First-principles data

Crystal, Space group, System, Functional, Remark, Result
amorphous Ga-Zn oxide (Ga:Zn = 1:2), -, "Ga atom (bonded to 5 O; to 4 O without the defect; 3.66 Å from the defect) at an O vacancy (charge 0; the missing O was bonded to 1 Ga and 2 Zn; nearest metals Zn at 1.3 Å, Ga at 1.6 Å, Zn at 1.7 Å, Zn at 3.4 Å and Ga at 3.5 Å)", DFT-r2SCAN, not checked against measurements; a learned potential made the glass; with the core hole its sign may differ, Ga 1s XPS binding energy shift (initial-state approximation) referenced to the mean of all Ga sites in the defect-free film 0.13 eV; initial-state Ga 1s core-level binding energy shift relative to the same atom in the defect-free structure -0.05 eV
"m-ZrO2 (-111) slab in vacuum (P21/c, 6 cation layers)", -, "unterminated, 1 La on Zr sites and 1 F on O sites per 44 Å² cell, dopants in the surface cation layer", PBEsol on r2SCAN+rVV10 geometries, not checked against measurements, La incorporation energy from hexagonal La2O3 and HF with monoclinic ZrO2 and H2O formed -2.188 eV per La; change in E_vac(dopant side) − E_vac(far side) due to doping -0.74 eV
amorphous WO3, -, "reaction W-O + HCl → W-Cl + H-O of one molecule with one W-O bond, at one 1.7 Å bond picked for a low transition state, with the attacked W bonded to 5 O, and the leaving O to 1 W", r2SCAN+rVV10, "not checked against measurements; a learned potential made the glass; its cells are open ones, with large voids; the search is unsure in glasses with a metal", E(pre-reaction complex) − E(empty glass) − E(free molecule) -0.42 eV
polar orthorhombic (Pca21) ZrO2 with Y on 12.5% of the cation sites and compensating vacancies on 3.12% of the O sites, -, "clamped to the polar phase's (001) plane at +2% biaxial strain, in its own lowest orientation, one quasi-random Zr28Y4O62 cell", DFT-PBEsol, not checked against measurements; a more distorted form of the stress-free polar phase is lower, energy relative to the polar orthorhombic Pca2_1 film -15.3 meV per formula unit
Ta2C (tantalum carbide), "P-3m1, no. 164", "K diffusion via vacancies, substituting for Ta, as a complex with a vacant Ta site", PBEsol on r2SCAN geometries, the same calculation in r2SCAN missed its lab check, Ea for diffusion at constant cv 2.07 eV
monoclinic HfO2, -, "Hf-site In next to interstitial H, spin magnetic moments of 0 and 1 μB in charge states 0 and -1, respectively", HSE06 + one-dimensional multiphonon theory, "one charge is never the lowest (negative U); from an extrapolated curve; such values missed their lab check badly, and real capture can be far faster", "direct multiphonon electron capture cross-section at 300 K, charge state 0 1e-16 cm²; direct multiphonon electron capture cross-section at 150 K, charge state 0 5e-18 cm²; direct multiphonon electron capture cross-section at 450 K, charge state 0 4.1e-16 cm²; electron capture coefficient Cn at 300 K by direct multiphonon capture, initial charge state 0 9.4e-10 cm³/s; thermal activation energy of σn near 300 K, electron capture at q = 0 0.10 eV"
amorphous phase of TiSi2O6, -, one CO2 molecule, transition-state theory on r2SCAN+rVV10, "not checked against measurements; a learned potential made the glass; for the intact gas, which may also react with the glass; uncertain by an order of magnitude or more; a real film may be far more permeable; in some cells counted from a lower form of the glass", common logarithm of the infinite-dilution permeability in mol m⁻¹ s⁻¹ Pa⁻¹ at T = 200 °C (median of 5 supercells) -25.4; common logarithm of the infinite-dilution permeability in mol m⁻¹ s⁻¹ Pa⁻¹ at T = 400 °C (median of 5 supercells) -22.6; common logarithm of the infinite-dilution permeability in mol m⁻¹ s⁻¹ Pa⁻¹ at T = 900 °C (median of 5 supercells) -19.6
gas-phase ligand-exchange reaction RuCl4 + SiH2I2 → RuCl3I + SiH2ClI, -, -, transition-state theory with Eckart tunneling on ωB97M-V//ωB97X-D3(BJ), "not checked against measurements; a ground state's spin is unsure; part of the path wasn't followed, so the barrier may be higher", log10 of the high-pressure-limit rate constant (cm³ molecule⁻¹ s⁻¹) at 100 °C -25.1; log10 of the high-pressure-limit rate constant (cm³ molecule⁻¹ s⁻¹) at 200 °C -23.0; log10 of the high-pressure-limit rate constant (cm³ molecule⁻¹ s⁻¹) at 300 °C -21.5; log10 of the high-pressure-limit rate constant (cm³ molecule⁻¹ s⁻¹) at 400 °C -20.5
Mo3Si (molybdenum silicide), "Pm-3n, no. 223", Mo-site La, RPBE on r2SCAN geometries, not checked against measurements, heat of solution of lanthanum (references: bulk La and bulk Mo) 3.65 eV
(0001) surface of β-Si3N4 bearing 6.0 NH2 and 6.0 NH per square nanometer, -, "band of the Mo-C stretch of C bonded to Mo and O (the higher in wavenumber of 2 such; one mode per cell) at the reacting site after the step Mo(CO)6 → Mo(CO)5* + CO, lateral cell size 1.5 nm²", DFT-PBEsol, not checked against measurements; the product may have lower forms, IR intensity per cell from the dynamic dipole normal to the surface 0.0 km/mol
Al_Zr at the 180° domain wall on (100) in polar orthorhombic ZrO2 (space group Pca2_1), -, "same tetragonal distortion in both domains, no polar-layer offset, q = -1, defect at nonpolar parent coordinates (0, 0, 0), 51 Å² of DW per defect, DW motion without O leaving its cation tetrahedron", PBEsol on r2SCAN+rVV10 geometries, "not checked against measurements; the fixed cell favours places midway through a step; depends on the cell's width; uncorrected for its images' field, which can attract the wall", overall migration barrier of the domain wall past the defect in the easier direction 0.295 eV; overall DW propagation barrier across the defect site (harder direction) 0.301 eV
OH-terminated α-Al2O3(0001) with a bridging-OH coverage of 15.3 per nm², -, "reaction O-H* + O-SiH2(NEt2)* → (O)2SiH2* + HNEt2 (later ligand exchange; following O-H* + SiH2(NEt2)2 → O-SiH2(NEt2)* + HNEt2; the grafted Si is bonded to one O of the surface), 1.37 nm² slab cell", RPBE//r2SCAN+rVV10, not checked against measurements, reaction energy to separated products at the most favourable site found -0.49 eV
"aqueous conversion of [V(C6H5O7)(H2O)3] (octahedral, triplet, ligand bound by 1 alcohol O and 2 carboxyl O, protonated at carboxyl O) to [V(C6H5O7)(H2O)4] (capped trigonal prismatic, triplet, ligand bound by 1 alcohol O and 2 carboxyl O, protonated at carboxyl O)", -, "balanced by liquid water; ligand, in any protonation state: citrate", PBE0-D3(BJ)/SMD//B3LYP-D4 with no outer waters, not checked against measurements, standard Gibbs free energy change at 25 °C 37.7 kJ/mol
wurtzite-structured Al0.86B0.14N(0001) thin film with nitrogen-terminated MoN(0001) top and bottom electrodes shorted together, -, "8 cation planes thick, ordered alloy with zigzag chains of the rarer cation, NiAs-type MoN strained to fit the film, abrupt single-domain model, at the interface that the polarization points toward", r2SCAN+rVV10, not checked against measurements; the electrode is strained by up to 6.4%; an electrode reconstructed, interface distance d from the film's terminal cations to the electrode's first atomic layer 1.73 Å; buckling Δz of the first electrode plane 0.11 Å; electrode Bader charge (half nearest the interface) -8.44 e/nm²; mean Bader charge q_Bader of the film's outermost N -2.22 e; largest outward offset of the film's N from its terminal cation layer 0.26 Å
gas-phase conversion of SiH2ClN(CH3)2 to SiHCl2N(CH3)2 via protonolysis by HCl with release of H2, -, -, transition-state theory with Eckart tunneling on CCSD(T)//ωB97X-D3(BJ), the same calculation in ωB97M-V missed its lab check on rates, log10 of the high-pressure-limit rate constant (cm³ molecule⁻¹ s⁻¹) at 100 °C -32.8; log10 of the high-pressure-limit rate constant (cm³ molecule⁻¹ s⁻¹) at 200 °C -28.6; log10 of the high-pressure-limit rate constant (cm³ molecule⁻¹ s⁻¹) at 300 °C -25.8; log10 of the high-pressure-limit rate constant (cm³ molecule⁻¹ s⁻¹) at 400 °C -23.8
wurtzite GaN, -, "Ga-site Mn next to a missing N atom, spin magnetic moments of 5 and 4 μB in charge states 0 and -1, respectively", DD-r2SCAN, such values missed their lab check, FWHM at 0 K of the luminescence from hole capture by a centre of charge -1 0.40 eV
monoclinic (P21/c) HfO2 with Sr on 6.25% of the cation sites and Mo on 6.25% of the cation sites, -, "stress-free, one quasi-random Hf28Sr2Mo2O64 cell", r2SCAN+rVV10, -, mean net Bader charge of Sr 1.58 e; mean net Bader charge of Hf 2.72 e; mean net Bader charge of Mo 2.85 e; mean net Bader charge of O -1.33 e
amorphous In-Zn-O with In:Zn = 1:5, -, "Zn atom (bonded to 4 O; to 5 O without the defect; 2.55 Å from the defect) at an O vacancy holding one H (charge +1; as H on metal; the missing O was bonded to 4 Zn; nearest metals Zn at 1.9 Å, Zn at 2.0 Å, Zn at 2.0 Å, Zn at 2.6 Å and In at 3.0 Å)", LAK on r2SCAN geometries, such values missed their lab check; a learned potential made the glass, electric quadrupole interaction constant C_Q(⁶⁷Zn) -19.6 MHz
NbAl3 intermetallic, "I4/mmm, no. 139", "Al-site Sc, lowest-energy inequivalent site", optB86b-vdW on r2SCAN geometries, not checked against measurements, heat of solution of scandium (references: bulk Sc and bulk Al) 0.50 eV
zircon-type HfSiO4, -, interstitial Ta, DD-RSH-CAM, "a lower state may be missing; spin-orbit coupling matters here, and is left out; less sure for a partly filled d or f shell; this method missed its lab check", transition level ε(4+/3+) measured from the VBM 3.96 eV; transition level ε(4+/3+) measured down from the CBM 4.94 eV; transition level ε(3+/2+) measured from the VBM 4.89 eV; transition level ε(3+/2+) measured down from the CBM 4.00 eV; transition level ε(2+/+) measured from the VBM 5.88 eV; transition level ε(2+/+) measured down from the CBM 3.02 eV
amorphous Ga-Zn-O with Ga:Zn = 2:1, -, "O atom (neighbours Ga at 1.83 Å (which has 4 O), Ga at 1.88 Å (4 O), Ga at 1.94 Å (3 O); 3.88 Å from the defect) at an O vacancy holding one H (charge -1; as H on metal; the missing O was bonded to 2 Ga and 2 Zn; nearest metals Ga at 1.6 Å, Ga at 2.1 Å, Zn at 2.4 Å, Zn at 3.3 Å and Zn at 3.4 Å)", HSE06 ΔSCF on r2SCAN geometries, "not checked against measurements; a learned potential made the glass; metals trap two of the electrons; includes a lasting rearrangement of the glass; without the cell's charged background, about 0.2 eV higher per unit of positive charge", oxygen 1s core-level binding energy minus its mean value in the film without defects -0.15 eV
amorphous In-Ga-O with In:Ga = 1:1, -, "O atom (bonded to 3 Ga; 3.69 Å from the defect) at interstitial H (charge -1; as H on metal; nearest metals Ga at 1.7 Å, Ga at 2.0 Å, In at 3.1 Å, In at 3.1 Å and In at 3.3 Å)", LAK on r2SCAN geometries, such values missed their lab check; a learned potential made the glass; usually not the lowest form at this charge, ¹⁷O C_Q 4.71 MHz
interstitial H near the interface of Si3N4 on the polar faces of GaN, -, "3.7 Å into the GaN from interface 1, the Ga face, (0001), of GaN against Si3N4, bonded to 1 N at charge +1, bonded to 2 Ga at charge -1, Fermi level at the VBM of GaN, against H2 molecules", HISS, "one site in one model; the H stays a proton, with its electrons on the stack's own atoms; not checked against measurements", "formation energy, charge state 0 2.55 eV"
"AlN(0001) slab at 75 % F coverage, counted per top-layer Al", -, "etch step *AlF + *N + HF(g) + HF(g) → *AlF-F + *N-H + HF(g) (HF splitting its H-F bond over AlF and N, with a second HF as the proton's relay), site containing one N initially bound to Al atoms 1.91, 1.93, 1.94 and 1.95 Å away, 1.00 nm² slab cell", r2SCAN+rVV10, other bonds change too; the polar slab has an unscreened field, product Al-F bond length (new bond) 1.68 Å; product N-H bond length (new bond) 1.01 Å